{"formula": "MgTl₂S₄", "sg": "R-3m", "xc": "r²SCAN+D3(BJ)", "volume per atom [Å³ per atom]": 24.6}